Calculated properties

[r2SCAN meta-GGA] N interstitial at the coincidence-lattice interface between tetragonal WSi₂(110) and Si-terminated 3C-SiC(111), 0.71 nm² of interface per solute atom, surface cell ratio 4:9, relative rotation 0.2°, residual SiC strain -1.7% / -2.5% (remark: this method missed its lab check; an idealized interface, with no sites tried inside the SiC): Rice-Wang change in the work of separation per solute atom (negative if embrittling) (solute on the WSi2 fracture surface) = -0.50 eV, change in the work of separation per area (solute on the WSi2 fracture surface) = -0.11 J/m²
[ωB97M-V//r²SCAN+rVV10] amorphous WO₃ surface bearing 4.1 OH groups per square nanometer, a model of the native oxide on W metal, reaction OH* + Hacac → acac* + H2O (Hacac = acetylacetone (enol)), supercell area of 1.46 nm² (remark: r2SCAN+rVV10 missed its lab check on barriers; one patch of a glass that a learned potential made): activation barrier (from the adsorbed state) = 1.44 eV, transition-state energy (relative to the separated reactants) = 0.34 eV
[optB88-vdW//rev-vdW-DF2] the reaction Ti(CH3)2* → Ti(CH2)(CH3)* + H* on Si-terminated C49-TiSi2(021) (axes a < c < b) (remark: this method puts whole depositions too far uphill; a bond is so stretched that an adsorbate may be little more than its pieces): reaction energy (each species adsorbed separately) = -0.24 eV
[B2GP-PLYP-D3(BJ)//ωB97X-D3(BJ)] gas-phase ion-pair formation e⁻ + In(allyl)Me → InMe⁺ + allyl⁻ + e⁻ (remark: not checked against measurements): thermochemical threshold energy at 0 K = 7.37 eV
[RPBE//rev-vdW-DF2] decomposition of chemisorbed or physisorbed SiHN(CH₃)₂ to surface-bound SiN(CH₃)₂ and H on Co/Si-terminated CoSi(100) (remark: the top lies below the separated reactants or products): activation barrier from the adsorbed reactant = 0.03 eV
[RPBE//rev-vdW-DF2] the reaction Rh(acac)(cod)* → Rh(CH3C(O)CHC(CH2)O)(cod)* + H* on Rh(111), acac: acetylacetonate, cod: 1,5-cyclooctadiene (remark: this method puts whole depositions too far uphill): reaction energy (each species adsorbed separately) = -0.17 eV
[ωB97M-V//r²SCAN+rVV10] ZnF₂(110) + 1 ZnF₂ unit, reaction Zn(hfac)* + F* → ZnF(hfac)(g) at the added Zn atom (originally bonded to 5 F), cell area 1.65 nm² (remark: not checked against measurements): desorption energy of the etch product = 2.80 eV
[r2SCAN meta-GGA] a-InGaZnO (In:Ga:Zn = 3:1:2), In atom (bonded to 5 O; to 4 O without the defect; 2.48 Å from the defect) at interstitial H (charge -1; as a hydroxyl; nearest metals In at 2.4 Å, In at 2.5 Å, Ga at 2.6 Å, Zn at 2.7 Å and Zn at 2.8 Å) (remark: such values missed their lab check, which had only other elements; a learned potential made the glass; metals trap two of the electrons, and in HSE06 such forms are almost never as stable as charge +1): quadrupole coupling C_Q of ¹¹⁵In = 325 MHz, field-gradient asymmetry η = 0.49
[LAK on r²SCAN geometries] amorphous InGaZnO₄ generated with a cooling rate of 3 K/ps, O atom (bonded to 1 Ga and 3 Zn; 2.63 Å from the defect) at interstitial H (charge -1; as H on metal; nearest metals Ga at 1.6 Å, Zn at 2.0 Å, Ga at 2.7 Å, Ga at 2.8 Å and Zn at 3.0 Å) (remark: such values missed their lab check; a learned potential made the glass; usually not the lowest form at this charge): quadrupole coupling C_Q of ¹⁷O = 2.53 MHz
[DFT (PBEsol)] polar Pca2₁ phase of ZrO₂ with 3.12 cat.% Sr and compensating vacancies on 1.56% of O sites, film orientation (111), biaxial strain -2%, one Zr₃₁SrO₆₃ SQS, switching path: uniform, via Pbcm, oxygen through the cation planes (remark: the same calculation in r2SCAN+rVV10 missed its lab check; real films switch at far lower fields): intrinsic coercive field from the path's steepest slope (forward) = 14.5 MV/cm, intrinsic coercive field from the path's steepest slope (backward) = 16.8 MV/cm
[r²SCAN on HSE06 geometries] B4 ZnO, Cr_{Zn}, charge +2, spin 1, about C3v symmetry, nucleus: Zn with 4 O at 1.93 to 2.13 Å, 3.27 Å from the atom with the most spin, mean of 3 alike (remark: the isotropic part lacks core polarization): isotropic ⁶⁷Zn hyperfine coupling a = 2.77 MHz, axial ⁶⁷Zn hyperfine coupling b (A∥ = a + 2b) = 0.28 MHz
[HSE06 on r²SCAN+rVV10 geometries] Ta substituting for Hf at the 180° domain wall on (100) in ferroelectric orthorhombic (Pca2_1) HfO₂, DW type: tetragonal pattern conserved with no polar-layer offset, charge: +1, defect position in nonpolar parent cell: (0, 0, 0), DW area per defect: 51 Å², DW motion: O stays in its cation tetrahedron (remark: not checked against measurements; the fixed cell favours places midway through a step; depends on the cell's width; uncorrected for its images' field, which can attract the wall): barrier for the wall to step through the defect (easier direction) = 0.603 eV, barrier for the wall to step through the defect (harder direction) = 0.603 eV, highest overall climb for the wall to pass the defect (easier direction) = 0.603 eV, highest overall climb for the wall to pass the defect (harder direction) = 0.603 eV
[HSE06 hybrid DFT] vacant O site near the junction of HfO₂ with the (001) surface of Si, 6.6 Å inside the a-HfO₂ layer, measured from interface 2 at the lower Si (001) face, site with 3 Hf neighbours (remark: one site in one model; one charge is only metastable; a lower structure may be missing; this method missed its lab check): transition level above valence band of Si (+2/+1) = 1.40 eV, transition level below conduction band of Si (+2/+1) = -0.28 eV, transition level above valence band of amorphous HfO2 (+2/+1) = 4.05 eV, transition level below conduction band of amorphous HfO2 (+2/+1) = 1.51 eV, transition level above valence band of Si (+2/0) = 1.26 eV, transition level below conduction band of Si (+2/0) = -0.13 eV
[ωB97X-D3(BJ)] gaseous InCpMe, name: (cyclopentadienyl)(methyl)indium: zero-point energy = 3.204 eV
[rev-vdW-DF2] Ti(NH2)F2 adsorbed on N/Ti-terminated TiN(100): shortest bond from adsorbate Ti to surface N = 1.90 Å, shortest bond from adsorbate Ti to surface Ti = 2.72 Å, shortest bond from adsorbate F to surface Ti = 2.20 Å, shortest bond from adsorbate N to surface Ti = 2.25 Å, Ti-F bond length within the adsorbate = 1.91 Å, Ti-N bond length within the adsorbate = 2.05 Å
[r²SCAN with semicore states] amorphous indium zinc oxide with an atomic In:Zn ratio of 5:1, O atom (bonded to 4 In at 2.17 to 2.31 Å) (the higher in coupling of 2 such), quenched sample no. 2, free of defects (remark: such values missed their lab check; a learned potential made the glass; the sign means little, as η is near 1): quadrupole coupling C_Q of ¹⁷O = 1.73 MHz
[r²SCAN ΔSCF] wurtzite AlN in P6₃mc, Ta_{Al}, charge +2, atom: Al with 4 N at 1.85 to 1.96 Å, 3.1 Å from the defect (remark: such values missed their lab check, which had only other elements): core-level Al 2p binding-energy shift (relative to the perfect crystal) = 1.13 eV, initial-state part of the Al 2p shift (relative to the perfect crystal) = 1.15 eV, final-state (screening) part of the Al 2p shift (relative to the perfect crystal) = -0.02 eV
[RPBE on r²SCAN geometries] MoP in P-6m2, Cuᵢ (remark: not checked against measurements): solution energy (against bulk Cu) = 3.32 eV
[LAK on r²SCAN geometries] amorphous In-Ga-Zn oxide (In:Ga:Zn = 10:1:1), In atom (bonded to 4 O; to 5 O without the defect; 2.66 Å from the defect) at an O vacancy holding one H (charge -1; as H on metal; the missing O was bonded to 2 In and 1 Ga; nearest metals Ga at 2.0 Å, In at 2.7 Å, In at 3.0 Å, In at 3.1 Å and In at 3.4 Å) (remark: such values missed their lab check, which had only other elements; a learned potential made the glass; it may ionize in a larger cell; metals trap two of the electrons, and in HSE06 such forms are almost never as stable as charge +1; includes a lasting rearrangement of the glass; the sign means little, as η is near 1): quadrupole coupling C_Q of ¹¹⁵In = -203 MHz
[r²SCAN + harmonic transition-state theory] Mo in Im-3m, interstitial N diffusion (remark: this method missed its lab check on diffusivities): log10 of the diffusivity in m²/s (100 °C) = -18.0, log10 of the diffusivity in m²/s (400 °C) = -13.0, log10 of the diffusivity in m²/s (800 °C) = -10.8, activation energy of diffusion (Arrhenius slope at 400 °C) = 0.82 eV, log10 of the diffusion prefactor D0 in m²/s (400 °C) = -6.9
[r²SCAN ΔSCF on r²SCAN+rVV10 geometries] gaseous triethoxoaluminium (Al(OEt)3), O atom (bonded to C and Al; one of 3 alike), free gas-phase molecule (remark: its lab check passed, but lacked some of these elements): core-level O 1s binding energy (from the vacuum level, calibrated to one measured line) = 537.22 eV, core-level O 1s binding-energy shift (relative to O bonded to 2 H in gaseous H2O) = -2.68 eV, initial-state part of the O 1s shift (relative to O bonded to 2 H in gaseous H2O) = -0.76 eV, final-state (screening) part of the O 1s shift (relative to O bonded to 2 H in gaseous H2O) = -1.92 eV
[LC-ωPBE-D3(BJ)/SMD//B3LYP-D4] the aqueous reaction HF + SiF(OH)2(SiH3) → SiF2(OH)2 + SiH4, undissociated molecules at 1 mol/L in pure water, no explicit solvent (remark: checked against only a few measurements; the continuum hydrates HF too weakly): Gibbs energy of reaction at 25 °C = -141.6 kJ/mol
[r²SCAN+rVV10] hydroxylated α-Al₂O₃ (0001) facet with bridge-bonded OH at a surface concentration of 15.3/nm², C atom (in C7H9Ru; bonded to H, 2 C and Ru; one of 4 alike) of the adsorbed product of the step O-H* + Ru(EtCp)2 → O-Ru(EtCp)* + EtCpH, areal coverage of 0.73 per square nanometer (remark: the product may have lower forms): bond length C-H = 1.08 Å, bond length C-C = 1.44 Å, bond length C-Ru = 2.09 Å, height above the adsorbate-free surface's top heavy atom = 3.1 Å
[DD-PBE0 on HSE06 geometries] bixbyite In₂O₃ in Ia-3, N_{O}–Hᵢ complex, charge +1, spin 1/2, about C1 symmetry, nucleus: O with 4 In at 2.12 to 2.23 Å, 2.89 Å from the atom with the most spin (remark: this charge is never the stable one; the sign means little, as η is near 1): quadrupole coupling eQVzz/h of ¹⁷O = -2.13 MHz